First-principles data

compound	symmetry	method	result
V4OF11	P1	r2SCAN+U	electron DOS effective mass 6.5 mₑ; 300 K effective density of conduction-band states NC 4.1e+20 per cm³; separation between the lowest conduction band and the next one of the same spin 0.24 eV; energy separation to the opposite-spin conduction band minimum 1.08 eV; hole eff. mass 8.5 mₑ; hole density-of-states effective mass 6.6 mₑ
celestine (SrSO4)	Pnma	r²SCAN	electron DOS effective mass 0.49 mₑ; 300 K effective density of conduction-band states NC 8.6e+18 per cm³; energy difference between the first and second conduction bands 0.88 eV; hole eff. mass 4.1 mₑ; hole density-of-states effective mass 7.5 mₑ; valence-band effective DOS at 300 K 5.2e+20 per cm³
PaDy3Cs3S8	R-3m	r2SCAN+rVV10	electron DOS effective mass 0.58 mₑ; 300 K effective density of conduction-band states NC 1.1e+19 per cm³; separation between the lowest conduction band and the next one of the same spin 0.28 eV; hole density-of-states effective mass 15 mₑ; valence-band effective DOS at 300 K 1.5e+21 per cm³; energy offset ΔE to the next same-spin valence band 2.18 eV
Na2Ti9O19	C2/m	r²SCAN	electron DOS effective mass 3.1 mₑ; 300 K effective density of conduction-band states NC 1.4e+20 per cm³; energy difference between the first and second conduction bands 0.05 eV; hole eff. mass 7.2 mₑ; hole density-of-states effective mass 8.9 mₑ; valence-band effective DOS at 300 K 6.7e+20 per cm³
Rb2Sr(CO3)2	R-3m	r²SCAN	electron DOS effective mass 0.65 mₑ; 300 K effective density of conduction-band states NC 1.3e+19 per cm³; energy difference between the first and second conduction bands 0.72 eV; hole eff. mass 3.3 mₑ; hole density-of-states effective mass 4.1 mₑ; valence-band effective DOS at 300 K 2.1e+20 per cm³
C26H18Br2N2Ni	P-1	r2SCAN+rVV10	electron DOS effective mass 10 mₑ; 300 K effective density of conduction-band states NC 8.4e+20 per cm³; energy difference between the first and second conduction bands 0.71 eV; hole density-of-states effective mass 23 mₑ; valence-band effective DOS at 300 K 2.8e+21 per cm³; valence-band separation Ev1 − Ev2 0.20 eV
Cu3La8O16	P-1	r²SCAN	electron DOS effective mass 5.8 mₑ; 300 K effective density of conduction-band states NC 3.5e+20 per cm³; separation between the lowest conduction band and the next one of the same spin 0.00 eV; hole eff. mass 2.2 mₑ; hole density-of-states effective mass 1.9 mₑ; valence-band effective DOS at 300 K 6.7e+19 per cm³
Tl2MnSiSe4	I-42m	r2SCAN+rVV10	electron DOS effective mass 0.34 mₑ; 300 K effective density of conduction-band states NC 5e+18 per cm³; separation between the lowest conduction band and the next one of the same spin 1.66 eV; hole eff. mass 1.7 mₑ; hole density-of-states effective mass 4.5 mₑ; valence-band effective DOS at 300 K 2.4e+20 per cm³
HfCdSiO5	C2/c	r²SCAN	electron DOS effective mass 0.44 mₑ; 300 K effective density of conduction-band states NC 7.4e+18 per cm³; energy difference between the first and second conduction bands 2.24 eV; hole eff. mass 3.3 mₑ; hole density-of-states effective mass 7.9 mₑ; valence-band effective DOS at 300 K 5.6e+20 per cm³
HgK2Br2Cl2	Pbam	r2SCAN+rVV10	electron DOS effective mass 0.49 mₑ; 300 K effective density of conduction-band states NC 8.7e+18 per cm³; energy difference between the first and second conduction bands 0.55 eV; hole eff. mass 3.1 mₑ; hole density-of-states effective mass 9.3 mₑ; valence-band effective DOS at 300 K 7.2e+20 per cm³
RuIn3K4O8	R-3m	r²SCAN	electron DOS effective mass 4.1 mₑ; 300 K effective density of conduction-band states NC 2.1e+20 per cm³; separation between the lowest conduction band and the next one of the same spin 0.62 eV; hole eff. mass 6.0 mₑ; hole density-of-states effective mass 7.5 mₑ; valence-band effective DOS at 300 K 5.1e+20 per cm³
KAl(BH4)4	Fddd	r²SCAN	electron DOS effective mass 2.6 mₑ; 300 K effective density of conduction-band states NC 1.1e+20 per cm³; energy difference between the first and second conduction bands 0.00 eV; hole eff. mass 3.8 mₑ; hole density-of-states effective mass 6.8 mₑ; valence-band effective DOS at 300 K 4.4e+20 per cm³
LiBaH3	Pm-3m	r²SCAN	electron DOS effective mass 0.88 mₑ; 300 K effective density of conduction-band states NC 2.1e+19 per cm³; energy difference between the first and second conduction bands 2.13 eV; hole eff. mass 0.42 mₑ; hole density-of-states effective mass 0.89 mₑ; valence-band effective DOS at 300 K 2.1e+19 per cm³
C8H6N2O5W	P-1	r2SCAN+rVV10	electron DOS effective mass 4.0 mₑ; 300 K effective density of conduction-band states NC 2e+20 per cm³; energy difference between the first and second conduction bands 0.01 eV; hole eff. mass 33 mₑ; hole density-of-states effective mass 21 mₑ; valence-band effective DOS at 300 K 2.3e+21 per cm³
TlCo(SO4)2	C2/m	r2SCAN+U	electron DOS effective mass 8.4 mₑ; 300 K effective density of conduction-band states NC 6.1e+20 per cm³; separation between the lowest conduction band and the next one of the same spin 0.14 eV; hole eff. mass 3.5 mₑ; hole density-of-states effective mass 4.7 mₑ; valence-band effective DOS at 300 K 2.5e+20 per cm³
RhO2H	Pmn21	r²SCAN	electron DOS effective mass 3.1 mₑ; 300 K effective density of conduction-band states NC 1.4e+20 per cm³; energy difference between the first and second conduction bands 0.11 eV; hole eff. mass 2.4 mₑ; hole density-of-states effective mass 8.6 mₑ; valence-band effective DOS at 300 K 6.3e+20 per cm³
CaGeSe2	Pmn21	r2SCAN+rVV10	electron DOS effective mass 1.9 mₑ; 300 K effective density of conduction-band states NC 6.6e+19 per cm³; energy difference between the first and second conduction bands 0.00 eV; hole eff. mass 0.41 mₑ; hole density-of-states effective mass 1.6 mₑ; valence-band effective DOS at 300 K 5e+19 per cm³
InCuF5	C2/c	r²SCAN	electron DOS effective mass 9.6 mₑ; 300 K effective density of conduction-band states NC 7.5e+20 per cm³; separation between the lowest conduction band and the next one of the same spin 0.00 eV; hole eff. mass 5.2 mₑ; hole density-of-states effective mass 13 mₑ; valence-band effective DOS at 300 K 1.2e+21 per cm³
In3MnO6	R-3	r2SCAN+U	electron DOS effective mass 0.24 mₑ; 300 K effective density of conduction-band states NC 3e+18 per cm³; separation between the lowest conduction band and the next one of the same spin 0.12 eV; energy separation to the opposite-spin conduction band minimum 0.08 eV; hole eff. mass 5.9 mₑ; hole density-of-states effective mass 5.4 mₑ
orthorhombic AlYO3	-	r²SCAN	electron DOS effective mass 3.5 mₑ; 300 K effective density of conduction-band states NC 1.6e+20 per cm³; energy difference between the first and second conduction bands 0.10 eV; hole eff. mass 2.3 mₑ; hole density-of-states effective mass 3.2 mₑ; valence-band effective DOS at 300 K 1.4e+20 per cm³
USc2K2Se6	C2/m	r2SCAN+rVV10	electron DOS effective mass 11 mₑ; 300 K effective density of conduction-band states NC 9.6e+20 per cm³; separation between the lowest conduction band and the next one of the same spin 0.15 eV; hole eff. mass 5.2 mₑ; hole density-of-states effective mass 5.3 mₑ; valence-band effective DOS at 300 K 3e+20 per cm³
TcCu2KBr8	P-1	r2SCAN+rVV10	electron DOS effective mass 5.0 mₑ; 300 K effective density of conduction-band states NC 2.8e+20 per cm³; separation between the lowest conduction band and the next one of the same spin 0.78 eV; hole eff. mass 6.0 mₑ; hole density-of-states effective mass 6.8 mₑ; valence-band effective DOS at 300 K 4.5e+20 per cm³
C18H24N10O12Zn	P-1	r2SCAN+rVV10	electron DOS effective mass 7.5 mₑ; 300 K effective density of conduction-band states NC 5.2e+20 per cm³; energy difference between the first and second conduction bands 0.34 eV; hole eff. mass 27 mₑ; hole density-of-states effective mass 12 mₑ; valence-band effective DOS at 300 K 1.1e+21 per cm³
NpNa2Rb3F9	P-3m1	r²SCAN	electron DOS effective mass 27 mₑ; 300 K effective density of conduction-band states NC 3.4e+21 per cm³; separation between the lowest conduction band and the next one of the same spin 0.23 eV; hole density-of-states effective mass 40 mₑ; valence-band effective DOS at 300 K 6.3e+21 per cm³; energy offset ΔE to the next same-spin valence band 0.00 eV
Pd4Ti3As4	I-42m	r²SCAN	electron DOS effective mass 0.91 mₑ; 300 K effective density of conduction-band states NC 2.2e+19 per cm³; energy difference between the first and second conduction bands 0.04 eV; hole eff. mass 0.96 mₑ; hole density-of-states effective mass 2.5 mₑ; valence-band effective DOS at 300 K 9.7e+19 per cm³
Cr2Mn3Si3O12 garnet	-	r2SCAN+U	electron DOS effective mass 14 mₑ; 300 K effective density of conduction-band states NC 1.4e+21 per cm³; separation between the lowest conduction band and the next one of the same spin 0.00 eV; energy separation to the opposite-spin conduction band minimum 0.19 eV; hole eff. mass 2.3 mₑ; hole density-of-states effective mass 2.8 mₑ
LaClF2	Cmcm	r²SCAN	electron DOS effective mass 22 mₑ; 300 K effective density of conduction-band states NC 2.6e+21 per cm³; energy difference between the first and second conduction bands 0.00 eV; hole eff. mass 3.0 mₑ; hole density-of-states effective mass 10 mₑ; valence-band effective DOS at 300 K 7.9e+20 per cm³
OsNaO2F2	P21/c	r²SCAN	electron DOS effective mass 5.1 mₑ; 300 K effective density of conduction-band states NC 2.9e+20 per cm³; separation between the lowest conduction band and the next one of the same spin 0.03 eV; hole eff. mass 2.1 mₑ; hole density-of-states effective mass 7.9 mₑ; valence-band effective DOS at 300 K 5.6e+20 per cm³
C10H6O6	C2/c	r2SCAN+rVV10	electron DOS effective mass 6.6 mₑ; 300 K effective density of conduction-band states NC 4.3e+20 per cm³; energy difference between the first and second conduction bands 0.00 eV; hole eff. mass 4.7 mₑ; hole density-of-states effective mass 6.2 mₑ; valence-band effective DOS at 300 K 3.8e+20 per cm³
Cu2Sr2TeSeF2	P4mm	r²SCAN	electron DOS effective mass 0.33 mₑ; 300 K effective density of conduction-band states NC 4.7e+18 per cm³; energy difference between the first and second conduction bands 0.37 eV; hole eff. mass 0.81 mₑ; hole density-of-states effective mass 3.8 mₑ; valence-band effective DOS at 300 K 1.8e+20 per cm³
MnCs2Cl4	P21/m	r2SCAN+U+rVV10	electron DOS effective mass 0.59 mₑ; 300 K effective density of conduction-band states NC 1.1e+19 per cm³; separation between the lowest conduction band and the next one of the same spin 0.09 eV; hole eff. mass 2.2 mₑ; hole density-of-states effective mass 6.5 mₑ; valence-band effective DOS at 300 K 4.2e+20 per cm³
Ga2RaSb2O7	R32	r²SCAN	electron DOS effective mass 3.6 mₑ; 300 K effective density of conduction-band states NC 1.7e+20 per cm³; energy difference between the first and second conduction bands 0.98 eV; hole eff. mass 1.9 mₑ; hole density-of-states effective mass 2.0 mₑ; valence-band effective DOS at 300 K 6.9e+19 per cm³